First-principles data

a-SiO2 slab with 4.1 surface OH per nm², reaction [C2H3O2]* + Ru(acac)3 → acac* + [C2H3O2]Ru(acac)2 (Ru(acac)3 = tris(acetylacetonato)ruthenium) at a full inhibitor layer of acetic acid (bound by AcOH + OH* → C2H3O2* + H2O; 3.4 per nm²), 1.45 nm² supercell, gas pressure 10 Pa / transition-state theory on r2SCAN+rVV10 (remark: not checked against measurements; crowded by its periodic images; from a constrained structure, not a true saddle; one patch of a glass that a learned potential made; the slab has a lower form; with estimated vibrations) / log10 of the net rate per site in s⁻¹, ignoring competing reactions (150 °C): -19.4 / log10 of the net rate per site in s⁻¹, ignoring competing reactions (250 °C): -16.7 / log10 of the net rate per site in s⁻¹, ignoring competing reactions (350 °C): -14.8